Calculated properties

Na2ZnSi2O6 [Fdd2]; DFT-r2SCAN; energy of formation -2.5 eV/atom